Calculated properties

r2SCAN meta-GGA gives Cu at the Mn position (Cu_Mn) in Mn2Rh3Sb [P-3m1] (substituted fraction x = 1/12) (remark: doubtful: it includes the strain energy of another functional's geometry) a substitutional energy of 0.95 eV.